Ag impurity in a Σ7 [-111](321) symmetric tilt boundary of FCC Ir, replacing Ir, 1.21 solute atoms per nm²; LAK + Landauer transport (remark: the same calculation in r2SCAN missed its lab check on pure metals' clean boundaries; may not be converged); change in specific resistance relative to the clean grain boundary -0.015 fΩ m²; resistance–area product (RA) 0.802 fΩ m²; mean electron reflectance 61.2 %; Landauer conductance per unit area 0.7639 ×10¹⁵ S/m²